a film of rock-salt KF(100) on rhombohedral KBrO3(11-20) was studied in r2SCAN+rVV10, where its work of separation equals 0.288 J/m², its shortest interfacial contact distance equals 2.60 Å and its interface dipole equals -1.14 eV.
Within r2SCAN+rVV10 with HSE06 band edges, Fm-3m Cu(100) on P63mc GaN(11-20) (remark: this method failed a lab check: a barrier's change between two metals on one substrate) is found to have an E_c − E_F at the interface of 1.15 eV and an E_F − E_v at the interface of 2.05 eV. Experimentally, Cu on GaN has a Schottky barrier for electrons of 1.13 eV (film, 5e+17 carriers per cm³, 298 K, n-type, sputtered Cu, ideality factor 1.2, zero-bias barrier, I-V).
Within r2SCAN+rVV10, a film of hexagonal Ho(0001) on hexagonal GaN(10-10) is found to have a shortest interfacial contact distance of 2.40 Å and an interface dipole of -0.330 eV.
Within r2SCAN+rVV10, a film of hexagonal Ti(0001) on SiO2(101) [P41212] is found to have a shortest interfacial contact distance of 2.07 Å and an interface dipole of -1.21 eV.
Within r2SCAN+rVV10, a film of rhombohedral AlF3(01-12) on tetragonal AgTaF6(001) is found to have a work of separation of 0.991 J/m², a shortest interfacial contact distance of 1.79 Å and an interface dipole of 1.96 eV.
Within r2SCAN meta-GGA, alpha-quartz germanium dioxide is found to have a net magnetization of 0.00 μ_B/atom.
Within r2SCAN+rVV10, Fm-3m Au(100) on Cmce KO(010) (remark: this method failed a lab check: work of separation) is found to have a work of separation of 0.601 J/m².
Within r2SCAN+rVV10 with HSE06 band edges, CuPd(110) on LiTaO3(10−10) is found to have an E_c − E_F at the interface of 1.88 eV.
Within r2SCAN+rVV10, Mo(110) on ZnO(10−10) (remark: this method failed a lab check: a work of adhesion's change between two substrates) is found to have a work of separation of 2.30 J/m², a work of adhesion (limited to the metal's work of cohesion) of 2.30 J/m² and a contact angle θ of 109 °.
the pyrite-type CuS2(100)/tetragonal LaOCl(001) interface was studied in r2SCAN+rVV10 with HSE06 band edges (remark: this method failed a lab check: a barrier's change between two metals on one substrate), where its E_c − E_F at the interface equals 3.02 eV and its E_F − E_v at the interface equals 2.58 eV.
Within r2SCAN+rVV10 with HSE06 band edges, the body-centered tetragonal In(110)/4H SiC(10-10) interface, fit 2 (remark: this method failed a lab check: a barrier's change between two metals on one substrate) is found to have an E_c − E_F at the interface of 1.79 eV and an E_F − E_v at the interface of 1.35 eV.
Within r2SCAN+rVV10, a film of hexagonal Ho(0001) on cubic SrS(100) is found to have a shortest interfacial contact distance of 2.77 Å and an interface dipole of 1.36 eV.
Within r2SCAN meta-GGA, PdCoO2 on Ga2AsSb(001) is found to have an interfacial energy of -1.83 J/m².
Within r2SCAN+rVV10, a film of cubic SrSe(100) on cubic MgSe2(100) is found to have a work of separation of 0.692 J/m², a shortest interfacial contact distance of 2.98 Å and an interface dipole of -1.65 eV.
O6Y2 (R-3c, no. 167) was studied in G0W0 with spin-orbit coupling, where its calculated band gap equals 6.40 eV.
Within r2SCAN+rVV10, Fm-3m TiN(100) on P4/mmm Ba2Nb5O9(001) is found to have a work of separation of 2.57 J/m², a shortest interfacial contact distance of 2.10 Å and a work function difference (TiN minus Ba2Nb5O9) of -0.321 eV.
Within r2SCAN+rVV10 with HSE06 band edges, a BiOBr/PtO2 van der Waals heterostructure (remark: this method failed a lab check: barrier for holes) is found to have a valence band step from BiOBr to PtO2 of -0.334 eV.
rutile SnO2 (P42/mnm) was studied in r2SCAN meta-GGA, where its net magnetization equals 0.00 μ_B/atom.
WC on GaP(001) was studied in r2SCAN with HSE06 band edges (remark: this method failed a lab check: a barrier's change between two contacts on one III–V crystal; this method failed a lab check: a barrier's change between two nitrides or other such compounds on Si or Ge), where its E_c − E_F at the interface equals 1.12 eV and its E_F − E_v at the interface equals 1.11 eV.
a film of cubic NaCl(110) on hexagonal LiO(0001), fit 2 was studied in r2SCAN+rVV10, where its work of separation equals 0.873 J/m², its shortest interfacial contact distance equals 2.15 Å and its interface dipole equals 1.83 eV.
a film of rhombohedral Ba3W2O9(11-20) on tetragonal KInTe2(211) was studied in r2SCAN+rVV10, where its work of separation equals 0.576 J/m², its shortest interfacial contact distance equals 2.22 Å and its interface dipole equals -1.91 eV.
Within r2SCAN with HSE06 band edges, NiSi on top of GaAs(110) (remark: this method failed a lab check: a barrier's change between two contacts on one III–V crystal; this method failed a lab check: a barrier's change between two nitrides or other such compounds on Si or Ge) is found to have an E_c − E_F at the interface of 0.596 eV and an E_F − E_v at the interface of 0.629 eV.
AlNiTa (Cmcm, no. 63) was studied in r2SCAN meta-GGA, where its shear modulus μ equals 126 GPa and its tensile modulus equals 313 GPa.
Within r2SCAN+rVV10 with HSE06 band edges, Fm-3m NaF(100) on R-3m NaScO2(0001), fit 2 is found to have a valence band step from NaScO2 to NaF of -3.79 eV and a conduction band step from NaScO2 to NaF of -0.746 eV.
Within r2SCAN+rVV10, IrO2(110)/1L PdSe2 is found to have an unrelaxed work of adhesion of 0.957 J/m², an interlayer distance of 1.74 Å, a WF of the contact of 6.04 eV and a vacuum level shift on adding the 2D layer of -0.959 eV.
tetragonal SnO2(110) with a zinc-blende AlSb(110) overlayer was studied in r2SCAN+rVV10 with HSE06 band edges, where its valence band step from SnO2 to AlSb equals 2.42 eV and its conduction band step from SnO2 to AlSb equals 1.12 eV.
Zr3Si2 on Ge(110) was studied in r2SCAN meta-GGA, where its interfacial energy equals 0.627 J/m².
Within r2SCAN meta-GGA, a ReSiZr(111) slab (P4/nmm, no. 129) is found to have a surface energy per unit area of 1.73 J/m².
a Mg2S2SeZn(100) slab (Cmc21, no. 36) was studied in r2SCAN meta-GGA, where its surface energy per unit area equals 0.49 J/m².
Within r2SCAN meta-GGA, CsN3Zr2 (P-3m1, no. 164) is found to have a formation energy of -1.43 eV/atom.
Within r2SCAN+rVV10, a film of hexagonal Mg(0001) on tetragonal V3B2(201) is found to have a work of separation of 2.55 J/m², a shortest interfacial contact distance of 2.26 Å and a work function difference (Mg minus V3B2) of -0.740 eV.
Within vdW-DF-cx, Mg2NZr2 (P-3m1, no. 164) is found to have a calculated density of 4.33 g/cm³, an energy relative to competing phases of 32 meV atom⁻¹ and a N(E_F) of 0.58 per eV per atom.